According to r2SCAN, LaHfSbO6 (P-31c) has an E_form of -2.95 eV atom⁻¹. According to r2SCAN, SrGe2B2O8 (Pnma) has an occupation n_2p per O atom of 5.0 and a centre of gravity of the occupied O 2p states with respect to the top of the valence band of -2.66 eV.